First-principles data

Cu2O(100) with 5.6 bridging OH per 100 Å² (model for the native oxide on copper), reaction O-H* + WCl5 → O-WCl4* + HCl, 1.43 nm² cell by HSE06-D3(BJ)//r2SCAN+rVV10 (remark: r2SCAN+rVV10 missed its lab check on barriers) => transition-state energy (relative to the separated reactants) -1.45 eV
a-InGaZnO4 model prepared by cooling at 3 K/ps, Zn atom (bonded to 5 O; 2.83 Å from the defect) at an O vacancy (charge +2; the missing O was bonded to 1 In, 1 Ga and 1 Zn; nearest metals Zn at 2.3 Å, Zn at 2.8 Å, Ga at 3.0 Å, Ga at 3.0 Å and In at 3.2 Å) by LAK on r2SCAN geometries (remark: such values missed their lab check; a learned potential made the glass) => quadrupole coupling C_Q of ⁶⁷Zn 12.2 MHz